Task: estimate the r²SCAN result for PaO2 [Fm-3m].
Answer: net magnetic moment μ 0.00 μ_B/atom

Task: estimate the GGA-PBE result for CuS2 [Pnnm, no. 58].
Answer: calculated density 4.23 g cm⁻³, cohesion energy 3.32 eV/atom and electronic DOS g(EF) 0.44 per eV per atom
When CuS2 (pyrite type, Pa-3) is measured, the density is 4.24 g/cm³.

Task: estimate the r²SCAN result for AuLaO2 [R-3m, no. 166].
Answer: calculated density 7.88 g cm⁻³ and signed distance to the hull of all other phases (positive above) 60 meV atom⁻¹

Task: estimate the r2SCAN+rVV10 result for CsBaAsP6 [P21/m].
Answer: calculated E_gap 1.67 eV

Task: estimate the PBEsol+DMFT at 600 K with no U on the anions result for CdCsCu3F12 [R-3m, no. 166] (double counting: following, kelvin: 600).
Answer: magnetic-ion character at the poorer band edge in DMFT, set to 0 if gapless or if a wide band determines the gap 0.0 %

Task: estimate the r²SCAN result for Rh2Pt7B [P63/mmc].
Answer: formation energy from the elements -0.10 eV/atom

Q: What does r²SCAN give for Ag2Au3LuY4 [R-3m, no. 166]?
A: The rigidity modulus is 31 GPa and the Young's modulus of elasticity is 83 GPa.

Task: estimate the r²SCAN result for O4PbSr3 [Pm-3m, no. 221].
Answer: calculated density 6.42 g cm⁻³, signed distance to the hull of all other phases (positive above) 28 meV atom⁻¹ and cohesion energy 4.96 eV/atom